{"compound": "BiF6Tl3", "space_group": "P2_1/c, No. 14", "method": "r2SCAN", "density [g/cm³]": 7.37, "energy above competing phases [meV/atom]": 43, "cohesive energy [eV/atom]": 3.53}